DFT results

Ta2AlC [P63/mmc], Cl migration by the interstitial mechanism by r2SCAN (remark: not checked against measurements) => classical (001) in-plane migration barrier (no ZPE) 2.43 eV, energy barrier to diffusion parallel to the (001) plane including zero-point vibrational energy 2.41 eV